When trigonal NbMn3Ga2C2 [P3m1] (NSP calculation) is calculated with r2SCAN, the density of states within about 0.4 eV of the Fermi level is 0.918 states/eV per atom. We ran v2-sregTM on tetragonal In3Al2B2N7 [I4mm] and found that its density of states within about 0.4 eV of the Fermi level is 0.146 states/eV per atom. When MnFe9CoPt [P4mm] is calculated with BEEF-vdW, the density of states within about 0.4 eV of the Fermi level is 0.884 states/eV per atom, the spin polarisation near the Fermi level is -13.07 % and the largest spin moment on one atom is 2.827 μB. When W2VSnSe8 [P3m1] (on the lattice of W2VSnS8) is calculated with rev-vdW-DF2, the density of states within about 0.4 eV of the Fermi level is 0.463 states/eV per atom. When orthorhombic Ba5ZnCd5 [Amm2] (+2% (001) biaxial strain) is calculated with HSE06, the density of states within about 0.4 eV of the Fermi level is 0.793 states/eV per atom, the energy relative to the unstrained cell is 3.075 meV/atom and the mean in-plane stress, positive in tension is 0.655 GPa. When Ti3Co5Al4 [Pmm2] (+4.5% biaxial strain in the (010) plane) is calculated with TASK (remark: doubtful), the density of states within about 0.4 eV of the Fermi level is 0.517 states/eV per atom, the spin polarisation near the Fermi level is -7.25 % and the largest spin moment on one atom is 1.213 μB. When triclinic La4Ni3PdO10 [P-1] is calculated with PBEsol, the density of states within about 0.4 eV of the Fermi level is 0.232 states/eV per atom, the spin polarisation near the Fermi level is -37.24 % and the largest spin moment on one atom is 1.113 μB. We ran PBEsol on monoclinic Zr5NbC5 [C2/m] and found that its density of states within about 0.4 eV of the Fermi level is 0.333 states/eV per atom, its shear modulus (Hill average) is 148.0 GPa, its Young's modulus (Hill average) is 362.2 GPa, its Poisson's ratio (Hill average) is 0.224, its longitudinal speed of sound in a polycrystal is 7.805 km/s and its transverse speed of sound in a polycrystal is 4.656 km/s. We ran PBEsol on WPd3 [Pm-3m] and found that its density of states within about 0.4 eV of the Fermi level is 1.410 states/eV per atom, its shear modulus (Hill average) is 69.93 GPa, its Young's modulus (Hill average) is 191.9 GPa, its elastic constant C11 is 327.9 GPa, its elastic constant C12 is 210.2 GPa and its elastic constant C44 is 78.47 GPa. When Bi2SbS4 [Imma] is calculated with PBEsol, the density of states within about 0.4 eV of the Fermi level is 0.330 states/eV per atom. When tetragonal Rh4AuMg3 [I41/amd] (at 2.5 GPa) is calculated with PBEsol, the density of states within about 0.4 eV of the Fermi level is 0.831 states/eV per atom. When Pd3Ge [I4/mcm] (at 9 GPa) is calculated with PBEsol (remark: doubtful: the average over energy may be far from the value at the Fermi level itself, and can even change the other way), the density of states within about 0.4 eV of the Fermi level is 0.313 states/eV per atom. We ran HSE06 on trigonal GeSi10C5 [P3m1] (at 4 GPa) and found that its density of states within about 0.4 eV of the Fermi level is 0.185 states/eV per atom. We ran PBEsol on trigonal Hf3ZrIn2C2 [P3m1] and found that its density of states within about 0.4 eV of the Fermi level is 0.301 states/eV per atom. We ran PBEsol on HfGa2-type TiAl2 (+3% (001) biaxial strain, out-of-plane dimension fixed) and found that its density of states within about 0.4 eV of the Fermi level is 0.486 states/eV per atom, its energy relative to the unstrained cell is 22.18 meV/atom and its mean in-plane stress, positive in tension is 7.255 GPa. We ran PBEsol on tetragonal HfTiIr4Zn2 [I-4m2] (+1.6% (001) biaxial strain, out-of-plane dimension fixed) and found that its density of states within about 0.4 eV of the Fermi level is 0.420 states/eV per atom, its energy relative to the unstrained cell is 10.60 meV/atom and its mean in-plane stress, positive in tension is 7.142 GPa. When Ca7Bi3O2 [I4/mmm] (+1.6% biaxial strain in the (001) plane) is calculated with HSE06, the density of states within about 0.4 eV of the Fermi level is 0.342 states/eV per atom, the energy relative to the unstrained cell is 2.980 meV/atom and the mean in-plane stress, positive in tension is 1.042 GPa. When monoclinic Ir2Bi5O12 [C2/m] is calculated with MS1, the density of states within about 0.4 eV of the Fermi level is 0.288 states/eV per atom. We ran PBEsol on cubic SrPtSn [P213] (lattice parameters set to SrPtGe values) and found that its density of states within about 0.4 eV of the Fermi level is 0.372 states/eV per atom. When monoclinic Cr3AgSe8 [C2/m] (NSP calculation) is calculated with r2SCAN, the density of states within about 0.4 eV of the Fermi level is 0.720 states/eV per atom and the energy relative to the ferromagnetic start is 673.9 meV per Cr atom. When orthorhombic Ba4NiAgO8 [Cmmm] (under uniaxial strain of +2% in the [100] direction, other dimensions fixed) is calculated with PBEsol, the density of states within about 0.4 eV of the Fermi level is 0.770 states/eV per atom, the spin polarisation near the Fermi level is -20.16 %, the largest spin moment on one atom is 0.297 μB, the energy relative to the unstrained cell is 2.660 meV/atom and the uniaxial stress, positive in tension is 3.173 GPa. When monoclinic AgGe2Te3 [C2/c] (+1% (010) biaxial strain) is calculated with r2SCAN, the density of states within about 0.4 eV of the Fermi level is 0.434 states/eV per atom, the energy relative to the unstrained cell is 1.347 meV/atom and the mean in-plane stress, positive in tension is 0.936 GPa. We ran HISS on hexagonal SrCaPt6Al4 [P6/mmm] (lattice parameters set to SrCaPt6Ga4 values) (remark: doubtful) and found that its density of states within about 0.4 eV of the Fermi level is 0.194 states/eV per atom. We ran r2SCAN on trigonal PdNi6Ag3Sn2 [P-3m1] (lattice parameters set to PdNi6Cu3Sn2 values) and found that its density of states within about 0.4 eV of the Fermi level is 0.618 states/eV per atom. When hexagonal La2NiSi3 [P-62m] is calculated with PBEsol, the density of states within about 0.4 eV of the Fermi level is 0.481 states/eV per atom. We ran r2SCAN+SOC on orthorhombic TiNbRh6Ga4 [Cmmm] and found that its density of states within about 0.4 eV of the Fermi level is 0.445 states/eV per atom. When V11Mo [Immm] is calculated with r2SCAN+SOC, the density of states within about 0.4 eV of the Fermi level is 1.479 states/eV per atom. We ran r2SCAN on rhombohedral TiW2Mo4Al [R-3m] (ordered, space group R-3m, 50% unlike pairs) and found that its density of states within about 0.4 eV of the Fermi level is 0.866 states/eV per atom and its energy relative to the R-3m order with 100% unlike pairs is 31.85 meV/atom. We ran r2SCAN on triclinic Sr3Au2Sn3Pb [P1] (ordered, space group Cm, 67% unlike pairs) (remark: doubtful: this method may have relaxed the cell to another structure than the given one) and found that its density of states within about 0.4 eV of the Fermi level is 0.404 states/eV per atom and its energy relative to the Cm order with 33% unlike pairs is -10.06 meV/atom. When RhSn4 [P3121] (at 0.5 GPa) is calculated with r2SCAN+D3(BJ)-ATM, the density of states within about 0.4 eV of the Fermi level is 0.284 states/eV per atom. When orthorhombic AgCu2O4 [Imma] is calculated with WC, the density of states within about 0.4 eV of the Fermi level is 0.463 states/eV per atom. We ran PBEsol on rhombohedral GeSi4C2 [R3m] (+0.5% (0001) biaxial strain) and found that its density of states within about 0.4 eV of the Fermi level is 0.204 states/eV per atom, its energy relative to the unstrained cell is 0.174 meV/atom and its mean in-plane stress, positive in tension is 0.583 GPa.